## an O vacancy near the interface of HfO2/SiO2 on Si(001), 0.3 Å into the Si from interface 1, the upper (001) face of Si against SiO2, total charge 0, reaction: Si-Si + H2O → Si-OH + H-Si
HISS results
remark: one path at one site in one model; the molecule starts bonded to another atom; not checked against measurements
energy of the initial state relative to the neutral site alone and H2O in the gas: -1.57 eV